Task: estimate the r2SCAN meta-GGA result for an O atom (neighbours Ga at 1.78 Å (which has 4 O), Ga at 1.79 Å (4 O); 3.39 Å from the defect) at interstitial H (charge -1; as H on metal; nearest metals Zn at 1.6 Å, Zn at 1.8 Å, In at 2.7 Å, Zn at 3.2 Å and Zn at 3.6 Å) in amorphous InGaZnO4 quenched at 270 K/ps (remark: not checked against measurements; a learned potential made the glass; the structure isn't a minimum in HSE06; usually not the lowest form at this charge; without the cell's charged background, about 0.2 eV higher per unit of positive charge; with the core hole its sign may differ).
Answer: O 1s XPS binding energy shift (initial-state approximation) referenced to the mean of all O sites in the defect-free film -0.90 eV and O 1s BE shift (initial state only, same atom, defective minus pristine) -0.97 eV